Calculated properties

transition-state theory on rev-vdW-DF2//r²SCAN+rVV10 gives tricarbonyl(2,3-dimethylbutadiene)ruthenium adsorbed on a full inhibitor layer of acetylacetone (enol) (bound by Hacac → C5H7O2* + ½ H2; 3.4 per nm²) on bare (100) face of TiN (supercell area 1.78 nm², p$_{gas}$ = 10 Pa) (remark: not checked against measurements; its electronic state is in doubt; with estimated vibrations) a lg θ$_{eq}$ for molecular adsorption at 250 °C, with no reactions considered of -11.3.
ωB97X-D3(BJ) gives gaseous InMe(nBu)⁻ (singlet, anion of: butyl(methyl)indium) a vibrational zero-point energy of 4.194 eV.
LAK on r²SCAN geometries gives an O atom (bonded to 2 In and 1 Ga; 2.36 Å from the defect) at an O vacancy holding one H (charge +1; as H on metal; the missing O was bonded to 2 In, 1 Ga and 1 Zn; nearest metals In at 2.1 Å, Zn at 2.2 Å, In at 2.2 Å, Ga at 2.4 Å and In at 3.6 Å) in amorphous oxide with a metal composition of In:Ga:Zn = 10:1:1 (remark: such values missed their lab check; a learned potential made the glass) an oxygen-17 quadrupolar coupling C_Q of 4.03 MHz.
rev-vdW-DF2 gives a 5-layer stack of WSe2 in AbA BcB CaC AcA CbC stacking (atomic planes listed from the bottom, A/B/C for anions and a/b/c for cations) (remark: not checked against measurements) a VBM relative to the vacuum level above of -5.151 eV and an energy of the conduction band bottom with the top-side vacuum level set to zero of -4.111 eV.
PBE0-D3(BJ)//ωB97X-D3(BJ) predicts that the gas-phase dissociative ionization e⁻ + Sb(SH)2 → Sb(SH) + SH⁺ + 2 e⁻ (remark: not checked against measurements) has a minimum energy thermochemically required for the reaction at 0 K of 12.85 eV.
a mean-field microkinetic model on r²SCAN+rVV10//rev-vdW-DF2 (worse than guessing on published processes) gives thermal ALD of RhSi on Si-terminated MnP-type RhSi(011) (axes b < a < c) from Rh(CH2CHCH2)(CO)2, then SiCl4, then H2 (doses: 10 Pa for 2 s then 100 Pa for 10 s then 100 Pa for 10 s, with 5 s purges) (remark: this model missed its lab check; growth from the precursor alone may be false; the model has no sink for the precursor's carbon, so any that stays limits growth; unlimited, CVD-like growth from an endless supply of gas, off the film's composition, with solid C favoured) a net Rh atom uptake per ALD cycle at 400 °C of 13 atoms/nm² and a net Si atom uptake per ALD cycle at 400 °C of 0.29 atoms/nm².
r²SCAN+rVV10 gives t-phase ZrO$_{2}$ (space group P42/nmc) (coherent with the (101) plane of the polar phase at -1% biaxial strain, in its own most stable orientation) a mean Z* of Zr of 5.46 e and a mean Z* of O of -2.73 e.
ωB97M-V//r²SCAN+rVV10 gives the reaction Ag* + Cl* + HNMe2(g) → Ag vacancy + Ag(NMe2)(g) + HCl(g) at a top Ag atom (originally bonded to 4 Cl) on (100) AgCl (1.81 nm^2 surface supercell) (remark: r2SCAN+rVV10 missed its lab check on which materials etch; the whole slab distorted, so it may not be the real surface) a net reaction energy per atom removed of 5.04 eV.
r²SCAN+rVV10//rev-vdW-DF2 predicts that dissociation of adsorbed cyclo[CH$_{2}$CH$_{2}$CH$_{2}$CHCH] into cyclo[CH$_{2}$CH$_{2}$CHCHCH]* and H* on Al/Sc-terminated Al$_{3}$Sc(111) (remark: not checked against measurements) has a ΔE$_{rxn}$ (species adsorbed separately) of 0.22 eV.
ωB97M-V/SMD//B3LYP-D4 predicts that TS2 for Ge–Sn cleavage in GeH$_{2}$(OH)-SnH$_{3}$ (GeSn cluster model) by F⁻ in water (3 further explicit waters, etchant at 1 mol/L, direct path with no adduct; at this point: Ge-O forms and H transfer) has an IAO atomic charge at the Ge centre of 1.20 e, an IAO atomic charge on the departing Sn atom of 0.20 e and a forming-bond Ge–O Wiberg index of 0.39.
ωB97X-D3(BJ) predicts that the gas-phase protolysis CuCl + HN(CH3)2 → Cu(N(CH3)2) + HCl has a r(Cu–Cl) of the reacting bond in the first reactant of 2.08 Å, a Mayer bond order of the reacting Cu-Cl bond in the first reactant of 0.94, a Hirshfeld stockholder charge of the first reactant's copper atom of 0.42 e, a H–N bond length (reacting bond, second reactant) of 1.01 Å and a Mayer bond order of the reacting H-N bond in the second reactant of 0.98.
DFT-PBEsol gives non-polar orthorhombic (Pbcn) HfO2 with Al on 12.5% of the cation sites and compensating vacancies on 3.12% of the O sites, with the dopants clustered on neighbouring sites (stress-free, Hf28Al4O62 cell) (remark: not checked against measurements) a total energy relative to the ferroelectric orthorhombic phase (Pca21) of 37.0 meV per formula unit.
DFT (r2SCAN) predicts that near-interfacial V_O in an amorphous Al$_{2}$O$_{3}$/In$_{3}$GaZn$_{2}$O$_{8}$ bilayer, both layers amorphous (2.6 Å into the amorphous In3GaZn2O8 from interface 1, total charge 0, reaction: the O vacancy + H2 → 2 H on its cations) (remark: one path at one site in one model; the reactants have a lower arrangement; not checked against measurements) has a forward energy barrier of 0.15 eV and a ΔE$_{rxn}$ of -0.76 eV.
DFT (r2SCAN) gives an O atom (bonded to 1 In and 2 Ga; 3.38 Å from the defect) at interstitial H (charge -1; as a hydroxyl; nearest metals In at 2.6 Å, In at 2.6 Å, Zn at 2.7 Å, In at 2.8 Å and In at 2.8 Å) in amorphous oxide with a metal composition of In:Ga:Zn = 4:1:1 (remark: not checked against measurements; a learned potential made the glass; metals trap two of the electrons, and in HSE06 such forms are almost never as stable as charge +1; without the cell's charged background, about 0.2 eV higher per unit of positive charge; with the core hole its sign may differ) an initial-state ΔBE(O 1s) vs. the O mean in the defect-free film of -0.58 eV and an O 1s binding energy shift without final-state effects, relative to the same atom in the absence of the defect of -0.25 eV.
DFT-PBEsol predicts that a W adatom on a pseudomorphic monolayer of Mo on W(110) (remark: not checked against measurements; the added element's arrangement is assumed) has a surface migration energy by the hopping mechanism, easiest direction of 0.747 eV.
ωB97M-V//ωB97X-D3(BJ) predicts that the gas-phase dissociation [(LiH)2]⁻ (rearranged) → LiH⁻ + LiH (remark: not checked against measurements; the ion is at best metastable) has a ΔE$_{diss}$(0 K) of 1.68 eV.
r²SCAN+rVV10 predicts that a surface O atom (bonded to 3 Al; 3.7 Å below the adsorbate-free surface's top heavy atom) beside intact adsorbed AlMe3 on amorphous Al$_{2}$O$_{3}$ with 7.2 F atoms/nm² (adsorbate coverage of 0.90 per nm²) (remark: one small patch, and a learned potential made the glass; the surface is metastable, as it has a lower form; partly dissociated, with a bond stretched by over 18%; at best metastable, as a reacted form is lower; a bond of the surface opens) has a minimum bond distance r$_{min}$(O–Al) of 1.78 Å and a length of the longest oxygen–aluminum bond of 1.86 Å.
DD-PBE0 gives H_i in a-In-Ga-Zn-O (In:Ga:Zn = 2:1:2) (mean across samples) (remark: a learned potential made the glass; the activation energy is too high, to judge by measurements) an activation energy for long-range migration out of the deepest trap site, charge +1 of 1.37 eV.
r²SCAN+rVV10 gives AlCl3 adsorbed on bare tetragonal SrTiO3(001) with SrO termination (coverage 0.83 per nm², intact) (remark: the real surface's reconstruction is left out) a net atoms-in-molecules (Bader) charge on the adsorbate of -0.06 e and an adsorption-induced change in vacuum level, ΔE$_{vac}$ of 1.51 eV.
DFT (r2SCAN) gives an O atom (of a hydroxyl; neighbours Zn at 1.91 Å (which has 5 O), In at 2.10 Å (5 O); H at 0.981 Å; 0.98 Å from the defect) at interstitial H (charge -1; as a hydroxyl; nearest metals Zn at 2.4 Å, In at 2.7 Å, Ga at 2.7 Å, Zn at 2.7 Å and In at 2.8 Å) in amorphous oxide with a metal composition of In:Ga:Zn = 1:3:2 (remark: such values missed their lab check; a learned potential made the glass; metals trap two of the electrons, and in HSE06 such forms are almost never as stable as charge +1; includes a lasting rearrangement of the glass; the sign means little, as η is near 1) an oxygen-17 quadrupolar coupling C_Q of 5.75 MHz and a quadrupolar asymmetry of 0.90.
r²SCAN+rVV10 gives the reaction H2O(g) → OH* + H* (dissociative adsorption) at the two atoms of one dimer (bare Ge and bare Ge) on otherwise H-covered Ge(001)-2×1 (2.56 nm² cell) a R(O-Ge) in the transition-state geometry, new bond of 1.96 Å, a R(H-Ge) in the transition-state geometry, new bond of 1.79 Å, a R(O-H) in the transition-state geometry, bond broken of 1.36 Å and a lower bound on the imaginary frequency of the transition state of 1254 1/cm.
B2GP-PLYP-D3(BJ)//ωB97X-D3(BJ) predicts that the gas-phase dissociative ionization e⁻ + Rh(allyl)(CO)3 → Rh(CO)3⁺ + allyl + 2 e⁻ (remark: not checked against measurements) has a minimum energy thermochemically required for the reaction at 0 K of 10.27 eV.
ωB97M-V/SMD//B3LYP-D4 with 12 explicit outer waters gives H⁺ dissociation from N$_{2}$H$_{5}$⁺ (the conjugate acid of N$_{2}$H$_{4}$) in aqueous medium (ligand, in any protonation state: hydrazine) (remark: the method's mean absolute error on like measurements is 1.1 log units) a pK_a at 25 °C of 6.8 and a standard Gibbs free energy of reaction at 25 °C of 38.7 kJ mol⁻¹.
rev-vdW-DF2 on r²SCAN+rVV10 geometries gives the reaction Si-C + CH3OH → Si-OCH3 + H-C of one molecule with one Si-C bond in a-SiCN:H with 39 at.% H (modeled as Si$_{36}$N$_{22}$C$_{28}$H$_{54}$) (for one 1.89 Å Si–C linkage singled out for a low-lying reaction product, its attacked Si joined to 1 H, 1 N and 2 C and its outgoing C to 1 H and 3 Si at 90°, 110° and 146° to the linkage) (remark: barely checked against measurements; the glass is a bond-switching model; probably about 0.2 eV too low, to judge by coupled cluster on molecules) a barrier height ΔE‡ relative to the infinitely separated molecule and glass of 1.08 eV and an activation energy relative to the molecule's lowest-energy state next to the bond of 1.66 eV.